First-principles data

Sr$_2$Sc$_2$CAs$_2$ (space group P-6m2), nitrogen substituting for carbon, 1 in every 4 substituted
functional: DFT-LDA
remark: doubtful: it includes the strain energy of another functional's geometry
substitution energy: -3.75 eV

Ga$_2$NAs (space group R3m), carbon substituting for nitrogen, 1 in every 7 substituted
functional: DFT (PBE)
remark: doubtful: it includes the strain energy of another functional's geometry
substitution energy: 1.23 eV

Ga$_2$TeSe (space group R3m), bismuth substituting for selenium, at a (0001) biaxial strain of -1.2% (ordered structure's axes), site fraction 1/7
functional: PET-OMat-S+D3(BJ) (machine-learned potential)
substitution energy: 1.51 eV

TaInS$_2$ (tantalum indium sulfide) (space group P3m1), bromine substituting for sulfur, 1 in every 18 substituted
functional: DFT (PBE)
remark: doubtful: it includes the strain energy of another functional's geometry
substitution energy: 0.67 eV

intermetallic AgCu$_2$Al$_2$ (space group R3m), mercury substituting for aluminum (next to 3 Ag, 6 Al and 3 Cu), 1 in every 14 substituted
functional: vdW-DF-C09
remark: doubtful: it includes the strain energy of another functional's geometry
substitution energy: -0.15 eV

cristobalite-type GeO$_2$ (space group P4$_1$2$_1$2), antimony substituting for germanium, 1 in every 8 substituted
functional: PBE+D3
remark: doubtful: it includes the strain energy of another functional's geometry
substitution energy: 2.09 eV

Pb$_3$SnSeTe$_3$ (space group P4/mmm), phosphorus substituting for selenium, 1 in every 4 substituted
functional: DFT (PBEsol)
substitution energy: 1.54 eV

Hf$_3$CN$_2$ (space group C2/m), boron substituting for carbon, 1 in every 5 substituted
functional: r2SCAN meta-GGA
substitution energy: 0.78 eV

TaSe$_2$ (tantalum selenide) (space group P6$_3$/mmc), vanadium substituting for tantalum, 1 in every 8 substituted
functional: DFT-LDA
remark: doubtful
substitution energy: 0.44 eV

AsSb3STe2Se3 (space group Cm), Si substituting for Sb (next to 2 S, 2 Se and 1 Te), 1 in 9
functional: DFT (PBEsol)
substitution energy: 0.76 eV

Be$_3$ZnO$_3$Se (space group Pm), indium substituting for zinc, 1 in every 4 substituted
functional: DFT-LDA
remark: doubtful: it includes the strain energy of another functional's geometry
substitution energy: 1.50 eV

SnSi$_4$C$_5$ (space group P3m1), germanium substituting for silicon (site 4 of 4), 1 in every 16 substituted
functional: PBEsol+D3(BJ)
remark: doubtful: it includes the strain energy of another functional's geometry
substitution energy: 1.20 eV

YRh2Si2 (space group I4/mmm), Au substituting for Rh, 1 in 10
functional: MACE-MPA-0 (machine-learned potential)
substitution energy: 1.67 eV

AlScGaN$_3$ (aluminum scandium gallium nitride) (space group I4mm), zinc substituting for gallium, 1 in every 5 substituted
functional: DFT (PBEsol)
substitution energy: 1.55 eV

Zn$_4$TeSe$_3$ (space group P-43m), lithium substituting for zinc, 1 in every 16 substituted
functional: MACE-MPA-0+D3(BJ) (machine-learned potential)
substitution energy: -0.76 eV

Ti$_8$C$_5$ (titanium carbide) (space group R-3m), nitrogen substituting for carbon (site 2 of 3), 1 in every 10 substituted
functional: DFT (PBEsol)
remark: doubtful: it includes the strain energy of another functional's geometry
substitution energy: -2.69 eV

SnGe$_2$ (tin germanide) (space group P-3m1), antimony substituting for tin, 1 in every 8 substituted
functional: DFT (PBE)
substitution energy: 0.11 eV

CuPt-ordered InGaSb$_2$ (space group R3m), tin substituting for antimony (next to 3 Ga and 1 In), 1 in every 14 substituted
functional: MACE-MPA-0 (machine-learned potential)
substitution energy: 0.35 eV

HfSiC$_2$ (space group R3m), aluminum substituting for silicon, 1 in every 7 substituted
functional: DFT (PBEsol)
substitution energy: 0.84 eV

ScAlCO (space group R-3m), nitrogen substituting for carbon, 1 in every 8 substituted
functional: DFT (PBEsol)
substitution energy: -2.24 eV

TiMoS$_3$Se (space group P3m1), niobium substituting for titanium, 1 in every 4 substituted
functional: DFT-LDA
remark: doubtful: it includes the strain energy of another functional's geometry
substitution energy: 0.59 eV

SnWS$_3$Se (space group P3m1), bromine substituting for selenium, 1 in every 4 substituted
functional: PBE+D3(BJ)
substitution energy: 0.97 eV

InGaZnO4 (space group R3m), Li substituting for Zn, 1 in 4
functional: PET-OMat-S (machine-learned potential)
substitution energy: 0.50 eV

elpasolite (K$_2$NaAlF$_6$), silver substituting for sodium, 1 in every 4 substituted
functional: r2SCAN meta-GGA
substitution energy: 4.49 eV

CuPt-type InGaAs$_2$, silicon substituting for gallium, 1 in every 7 substituted
functional: PBE+D3(BJ)
remark: doubtful: it includes the strain energy of another functional's geometry
substitution energy: 1.35 eV

CrSiTe3 (space group R-3), P substituting for Te, 1 in 18
functional: PBE+D3(BJ)
substitution energy: 0.69 eV

C15 ZrZn2 (space group Fd-3m), Ti substituting for Zr, 1 in 8
functional: PET-OMat-S (machine-learned potential)
substitution energy: 0.30 eV

Mg2GeSiO6 (space group R3), Au substituting for Mg (site 2 of 2), 1 in 8
functional: DFT (PBE)
remark: doubtful: it includes the strain energy of another functional's geometry
substitution energy: 8.13 eV

Ni, substitutional zinc, 1 in every 27 substituted
functional: r2SCAN meta-GGA
remark: doubtful: it includes the strain energy of another functional's geometry
substitution energy: -0.31 eV

Ba2AgO6I (space group Fm-3m), Br substituting for I, 1 in 4
functional: DFT (PBEsol)
substitution energy: 3.68 eV

CdGa4As4Se (space group Cm), Zn substituting for Ga (site 2 of 4), 1 in 12
functional: PET-OMat-S (machine-learned potential)
substitution energy: 0.52 eV

Al$_2$PbGeI$_2$, tin substituting for germanium in a sheet, 1 in every 4 substituted
functional: DFT-LDA
remark: doubtful: it includes the strain energy of another functional's geometry
substitution energy: 0.10 eV